Computed values

non-crystalline In-Zn oxide of metal composition In:Zn = 1:5, O atom (bonded to 1 In and 3 Zn; 2.87 Å from the defect) at an O vacancy holding one H (charge +1; as H on metal; the missing O was bonded to 2 In and 1 Zn; nearest metals Zn at 2.0 Å, In at 2.1 Å, In at 2.5 Å, Zn at 2.8 Å and Zn at 3.2 Å)
functional: r²SCAN
remark: such values missed their lab check; a learned potential made the glass
¹⁷O NMR quadrupolar coupling parameter C_Q: -2.12 MHz
quadrupolar asymmetry parameter ηQ: 0.05

WF6 on the clean SrO-terminated tetragonal SrTiO3(001) surface, coverage 0.83 per nm², intact
functional: HSE06-D3//r²SCAN+rVV10
remark: not checked against measurements; the real surface's reconstruction is left out
adsorption energy (negative if bound): -4.67 eV

BaF2(111), reaction Ba* + 2 F* + 2 SiH4(g) → Ba vacancy + BaH2(g) + 2 SiH3F(g) at a top Ba atom (originally bonded to 7 F), 1.48 nm² cell
functional: RPBE//r²SCAN+rVV10
remark: r2SCAN+rVV10 missed its lab check on which materials etch
overall energy of reaction per atom etched: 7.01 eV

Al3Zr (I4/mmm), free-standing 0.83 nm thick (101) film, D023 structure, 17 atomic layers, both faces Al-terminated and cut 0.49 Å above the next Al layer, 300 K, current along [010]
functional: RPBE on rescaled r²SCAN geometries
remark: not checked against measurements
Sharvin conductance per width GSh/W at a Fermi-level offset of -0.2 eV: 4.52 G₀/nm
Sharvin conductance per width GSh/W at a Fermi-level offset of -0.1 eV: 3.95 G₀/nm
Sharvin conductance per width GSh/W at a Fermi-level offset of +0.1 eV: 4.40 G₀/nm
Sharvin conductance per width GSh/W at a Fermi-level offset of +0.2 eV: 4.36 G₀/nm

Cu at the Σ3 (112)[1-10] symmetric tilt grain boundary in bcc Ta, one solute atom per 0.80 nm²
functional: r²SCAN
remark: this method missed its lab check
impurity segregation energy from substitutional solution in bulk tantalum, energetically most favourable site (negative if bound): -0.07 eV

single Sb atom adsorbed on monolayer 1T-PtS2
functional: HSE06//r²SCAN+rVV10
remark: the same calculation in r2SCAN+rVV10 missed its lab check on barriers; assumes that the spin changes freely along the path; functionals disagree on its spin
Ed (hopping, easiest direction): 0.136 eV

free-standing HfO2 slab (parent phase: tetragonal P42/nmc, orientation: (101), cation layers: 6), indexed on a 3.6 × 3.6 × 5.2 Å cell, with 2 H2O taken up on each face, doped with 2 Al for Hf and 1 O vacancy per 45 Å² cell, dopants in the second cation layer at the face with the lower vacuum level before doping
functional: LDA on r²SCAN+rVV10 geometries
remark: not checked against measurements; includes the doped film's leaving its phase
E_sol (α-Al2O3 and m-HfO2 references): 0.604 eV per Al

hydroxylated alpha-Al2O3(1-102), 4.1 terminal OH nm⁻² and 4.1 bridging OH nm⁻², ordered monolayer of the silanetriol C6H8O3Si (O-H* + R-Si(OH)3 → O-Si(OH)2R* + H2O, R = phenyl), 4.11 molecules per nm², 2 per cell
functional: rev-vdW-DF2
remark: this kind of calculation missed its lab check; such tilts were far too large; the silanes aren't cross-linked; protons moved, so the layer isn't quite the equation's product
mean tilt angle θ of the tails relative to the surface normal: 32 deg

AbbA BaC antiparallel bilayer of CdI2-type ZnCl2 on GaS, sites lettered from the bottom, anions in capitals, strained to a common lattice
functional: rev-vdW-DF2
remark: not checked against measurements
vacuum-aligned VBM (upper-side vacuum): -6.369 eV
conduction band minimum relative to the top vacuum level: -3.885 eV

NiCl2 adsorbed on Ni-terminated δ-Ni2Si(100) (axes b < a < c) precovered with 5.7 I per nm², 1.05 nm² cell
functional: rev-vdW-DF2
remark: this method missed its lab check on clean surfaces; it may split as it lands
adsorption energy E_ads (negative = bound): -3.68 eV
ΔE_ads relative to the clean surface (positive = weaker adsorption): 0.21 eV

OH-terminated amorphous Ta2O5 (4.7 OH nm⁻²), surface O atom (bonded to 2 Ta, and to Ta of the adsorbate; 1.8 Å below the adsorbate-free surface's top heavy atom) beside the adsorbed product of the step O-H* + Ta(NMe2)5 → O-Ta(NMe2)4* + HNMe2, coverage 0.79 per nm²
functional: PBEsol ΔSCF on r²SCAN+rVV10 geometries
remark: its lab check passed, but had no case like this; one small patch, and a learned potential made the glass; the surface is metastable, as it has a lower form; the product may have lower forms
EB(O 1s) (adsorbate-free surface E_vac = 0, calibrated to one experimental line): 535.30 eV
binding energy offset of the oxygen 1s photoemission peak from the substrate's own peak: -0.04 eV

GaAs (F-43m) with Sn on 6.25% of the As sites (1.4×10²¹ cm⁻³), periodic array of neutral dopants, at the undoped r2SCAN lattice, no spin-orbit coupling
functional: HSE06 on r²SCAN geometries
remark: not checked against measurements; the mass is rough, as the band is strongly mixed
doped-to-undoped band velocity ratio at the Fermi surface, corrected for supercell band folding: 1.04